Calculated properties

Compound  Space group  Case  Theory  Ionization energy [eV]
ZnMoO4  P21/c  (010) surface, 10.2 Å film  r2SCAN+SOC  7.92